Computed values

CsTlCaF₆ in Imma was studied in r2SCAN, where its mean atoms-in-molecules (AIM) basin volume for Cs equals 42.5 Å³, its mean atoms-in-molecules (AIM) basin volume for Tl equals 15.1 Å³, its mean atoms-in-molecules (AIM) basin volume for Ca equals 11.6 Å³ and its mean atoms-in-molecules (AIM) basin volume for F equals 18.1 Å³.
V₆PdAl in Pm3̄ was studied in r2SCAN, where its unscreened Drude plasma frequency ħω_p equals 2.34 eV, its energy of the lowest plasmon mode equals 17.21 eV, its plasmonic quality factor −ε1/ε2 at 633 nm equals 0.22, its total solar absorptance of an opaque surface equals 35 %, its visible transmittance T_vis at a film thickness of 10 nm equals 16 % and its mean imaginary dielectric constant ε₂ due to interband transitions at wavelengths of 800 to 2500 nm equals 59.
Sr₂Au₂Ge in C2/m was studied in r2SCAN, where its elastic stiffness C44 equals 18.8 GPa, its elastic stiffness C55 equals 22.4 GPa, its elastic stiffness C66 equals 17.1 GPa, its elastic stiffness C15 equals -5.9 GPa, its elastic stiffness C25 equals -4.9 GPa and its elastic stiffness C35 equals -11.7 GPa.
Ta4SiC2P in P-6m2 was studied in r2SCAN, where its spectral reflectance R(λ) at 450 nm equals 49 %, its spectral reflectance R(λ) at 550 nm equals 56 %, its spectral reflectance R(λ) at 633 nm equals 56 % and its spectral reflectance R(λ) at 650 nm equals 56 %.